First-principles data

compound, symmetry, case, functional, surface energy γ [J/m^2]
trigonal Ta2C, P-31m, "(11-20) surface, 10.7 Å slab", PET-MAD-S 1.6 (machine-learned potential), 3.80